Q: What does r2SCAN molecular dynamics give for a recoil event initiated on the carbon sublattice of silicon carbide (No. 186) (4H polytype, on one of the polytype's inequivalent sites, bonded to 4 Si, 192-atom cell at 0 K, kicked about 3° off [0001], 68° from pointing at a bonded neighbour, on a line that passes 0.2 Å from the Si atom 3.1 Å ahead)?
A: The maximum PKA displacement at a recoil energy of 35.7 eV is 2.09 Å, the maximum PKA displacement at a recoil energy of 42.8 eV is 2.16 Å, the maximum PKA displacement at a recoil energy of 51.4 eV is 2.22 Å, the maximum PKA displacement at a recoil energy of 61.6 eV is 2.28 Å, the maximum PKA displacement at a recoil energy of 74 eV is 2.34 Å and the maximum PKA displacement at a recoil energy of 88.7 eV is 2.65 Å.